Computed values

[HSE06 on r²SCAN+rVV10 geometries] AbbA BccB-stacked parallel GaSe bilayer, ε_xx = ε_yy = +2%, atomic planes listed from the bottom, A/B/C for anions and a/b/c for cations (remark: not checked against measurements): mean electrostatic potential at the upper layer's atoms minus the lower's = -13.4 mV